First-principles data

monoclinic Na2ScSbS4 in P2/m; hybrid DFT (HSE06); calculated VBM–CBM gap 2.15 eV
Mg4RhAu2Ag in R-3m; DFT (LDA); calculated VBM–CBM gap 0.00 eV